a free-standing (001) film of 6 cation layers cut from tetragonal (P42/nmc) ZrO2 (indexed on a 3.6 × 3.6 × 5.2 Å cell, 1×2 cell, bare) was studied in r2SCAN+rVV10 (remark: not checked against measurements), where its surface stress σs parallel to the 5.08 Å side of the cell (+ tensile, − compressive) equals 1.96 N/m, its surface stress perpendicular to the 5.08 Å cell edge (tensile positive) equals 1.97 N/m and its magnitude of the shear component of the surface stress along the 5.08 Å axis equals 5.86 N/m.